compound; method; work of separation [J/m²]; shortest distance across [Å]; interface dipole [eV]
F-43m CdSe(110) on Cmcm CaPtO3(110); r2SCAN+rVV10; 1.08; 2.12; -0.506